Simulation summary

## tetragonal tungsten bronze Ta5CeK2O15
r²SCAN+U shifted to the HSE06 gap results
direct absorption onset at α = 1 μm⁻¹: 5.16 eV
calculated optical absorption onset relative to Eg: 2.41 eV
direct absorption onset at α = 10 μm⁻¹: 5.42 eV
optical absorption coefficient for vertical transitions at a wavelength of 589 nm: 0.00 per μm
theoretical maximum power conversion efficiency of a 0.5 μm thick solar cell from direct absorption: 1.6 %

## Pt4GeSi3 (Pm)
r2SCAN results
Pt 5d PDOS per atom integrated over occupied states: 8.9
occupied Pt 5d band center relative to the Fermi level: -4.94 eV
Ge 4s PDOS per atom integrated over occupied states: 1.5
occupied Ge 4s band center relative to the Fermi level: -9.72 eV
Ge 4p PDOS per atom integrated over occupied states: 2.8
occupied Ge 4p band center relative to the Fermi level: -5.00 eV

## CuPt2Pd8 (C2/m)
r2SCAN results
ρλ product along the least favorable axis: 10.2 ×10⁻¹⁶ Ω m²
degree of spin polarization of the current: 23 %

## Nb3Ni (Cmmm)
r2SCAN results
real permittivity ε′ at 633 nm: -15
imaginary part of the relative permittivity at 633 nm: 26

## UCa3O6 (R-3)
r²SCAN shifted to the HSE06 gap results
ordinary refractive index at 589 nm: 1.92
refractive index for 589 nm light polarised parallel to the c-axis: 1.90

## ZnGe2VO6 (P2_1/c)
r²SCAN+U results
energy above the convex hull: 76 meV/atom
ρ: 5.04 g cm⁻³

## Hf2AsN (R3m)
r2SCAN results
remark: metallic, and in good metals electrons carry most of the heat
ratio of bulk to shear moduli (K/G): 1.51
longitudinal speed of sound: 5.41 km s⁻¹
shear-wave speed cs: 3.21 km s⁻¹
mean sound velocity vm: 3.55 km s⁻¹
Debye temperature TD: 426 K
glass limit of κ_lat: 1.1 W m-1 K-1

## FePdAu (C2/m)
r2SCAN results
formation energy: -0.05 eV/atom

## Y3IrGe3 (C2/m)
r2SCAN results
unscreened plasma energy of the conduction electrons: 2.55 eV
smallest principal value of unscreened ħω_p: 1.98 eV
lowest plasmon excitation energy: 15.92 eV
fraction of incident sunlight absorbed by an opaque specimen: 51 %
T_vis of a 10 nm film: 33 %
hyperbolic bandwidth: 0.00 eV

## PdRh3Mg4 (I4/mmm)
r2SCAN results
intraband plasma frequency: 5.85 eV
r.m.s. Fermi speed: 6.87 ×10⁵ m/s
bulk resistivity × electron mean free path: 10.4 ×10⁻¹⁶ Ω m²
ωp,min: 5.74 eV
maximum plasma energy ħω_p: 5.90 eV
electrical resistivity times electron mean free path (ρ·λ) for transport along the best axis: 10.1 ×10⁻¹⁶ Ω m²

## MnNi2Ir (P4/mmm)
r2SCAN results
hyperbolic bandwidth: 0.00 eV
average interband contribution to Im(ε) in the 800–2500 nm range: 45

## RbLiBeTe2 (I-4m2)
r²SCAN+rVV10 shifted to the HSE06 gap results
ordinary refractive index at 589 nm: 2.48
refractive index for 589 nm light polarised parallel to the c-axis: 2.42

## B3AsO6 (C2)
r2SCAN results
hole effective mass at 3° from the a* axis: 2.5 m₀
effective hole mass parallel to b: 3.6 m₀
mh at 3° to [001]: 7.0 m₀

## Rh2TaSc (P4/mmm)
r2SCAN results
volume-normalized absorption cross section of a small nanosphere in water (400–700 nm): 16 μm²/μm³
volume-normalized absorption cross section of a small nanosphere in water (700–1350 nm): 5.2 μm²/μm³

## ScAuSrS3 (P2_1/m)
r2SCAN results
fraction of incident sunlight absorbed by an opaque specimen: 72 %
T_vis of a 10 nm film: 69 %
hyperbolic bandwidth: 0.10 eV
average interband contribution to Im(ε) in the 800–2500 nm range: 6.7

## Ga3FeZr2 (P6_3/mmc)
r2SCAN results
⟨q_Bader⟩(Zr): 1.18 e
⟨q_Bader⟩(Fe): -0.42 e
⟨q_Bader⟩(Ga): -0.64 e